Calculated properties

formula, system, method, result
isolated B⁰–Os⁰ atom pair, "lowest-energy state found, separate α and β spatial orbitals", scalar-relativistic r²SCAN, expectation value of the S² operator with the atoms 0.5 Å apart 0.75; expectation value of the S² operator with the atoms 0.6 Å apart 0.75; expectation value of the S² operator with the atoms 0.7 Å apart 0.75; expectation value of the S² operator with the atoms 0.8 Å apart 0.75; expectation value of the S² operator with the atoms 0.9 Å apart 0.75; expectation value of the S² operator with the atoms 1 Å apart 0.93
isolated P⁰–I⁰ atom pair, "lowest-energy state found, separate α and β spatial orbitals", scalar-relativistic r²SCAN, expectation value of the S² operator with the atoms 0.25 Å apart 0.10; expectation value of the S² operator with the atoms 0.3 Å apart 2.00; expectation value of the S² operator with the atoms 0.35 Å apart 2.00; expectation value of the S² operator with the atoms 0.4 Å apart 0.01; expectation value of the S² operator with the atoms 0.45 Å apart 2.01; expectation value of the S² operator with the atoms 0.5 Å apart 6.01
isolated H⁰–Li⁰ atom pair, "lowest-energy state found, separate α and β spatial orbitals", scalar-relativistic r²SCAN, expectation value of the S² operator with the atoms 0.05 Å apart 0.00; expectation value of the S² operator with the atoms 0.07 Å apart 0.03; expectation value of the S² operator with the atoms 0.1 Å apart 0.17; expectation value of the S² operator with the atoms 0.125 Å apart 0.24; expectation value of the S² operator with the atoms 0.15 Å apart 0.33; expectation value of the S² operator with the atoms 0.2 Å apart 0.49
isolated He⁰–Be⁰ atom pair, "lowest-energy state found, separate α and β spatial orbitals", scalar-relativistic r²SCAN, expectation value of the S² operator with the atoms 0.25 Å apart 0.00; expectation value of the S² operator with the atoms 0.3 Å apart 0.00; expectation value of the S² operator with the atoms 0.35 Å apart 0.00; expectation value of the S² operator with the atoms 0.4 Å apart 0.00; expectation value of the S² operator with the atoms 0.45 Å apart 0.00; expectation value of the S² operator with the atoms 0.5 Å apart 0.00
isolated S⁰–Ge⁰ atom pair, "lowest-energy state found, separate α and β spatial orbitals", scalar-relativistic r²SCAN, expectation value of the S² operator with the atoms 0.5 Å apart 2.00; expectation value of the S² operator with the atoms 0.6 Å apart 2.00; expectation value of the S² operator with the atoms 0.7 Å apart 0.00; expectation value of the S² operator with the atoms 0.8 Å apart 0.00; expectation value of the S² operator with the atoms 0.9 Å apart 0.00; expectation value of the S² operator with the atoms 1 Å apart 0.00
isolated Ge⁰–Re⁰ atom pair, "lowest-energy state found, separate α and β spatial orbitals", scalar-relativistic r²SCAN, expectation value of the S² operator with the atoms 1.4 Å apart 3.76; expectation value of the S² operator with the atoms 1.5 Å apart 3.79; expectation value of the S² operator with the atoms 1.6 Å apart 3.78; expectation value of the S² operator with the atoms 1.8 Å apart 3.80; expectation value of the S² operator with the atoms 2 Å apart 3.87; expectation value of the S² operator with the atoms 2.2 Å apart 4.13
isolated In⁰–Ta⁰ atom pair, "lowest-energy state found, separate α and β spatial orbitals", scalar-relativistic r²SCAN, expectation value of the S² operator with the atoms 1.5 Å apart 6.06; expectation value of the S² operator with the atoms 1.6 Å apart 6.06; expectation value of the S² operator with the atoms 1.8 Å apart 2.09; expectation value of the S² operator with the atoms 2 Å apart 12.01; expectation value of the S² operator with the atoms 2.2 Å apart 12.01; expectation value of the S² operator with the atoms 2.4 Å apart 12.01
an isolated pair of neutral Sr and Ag atoms, "lowest electronic state found, spin-unrestricted", scalar-relativistic r²SCAN, expectation value of the S² operator with the atoms 1.3 Å apart 0.76; expectation value of the S² operator with the atoms 1.4 Å apart 0.76; expectation value of the S² operator with the atoms 1.5 Å apart 0.76; expectation value of the S² operator with the atoms 1.6 Å apart 0.75; expectation value of the S² operator with the atoms 1.8 Å apart 0.76; expectation value of the S² operator with the atoms 2 Å apart 0.76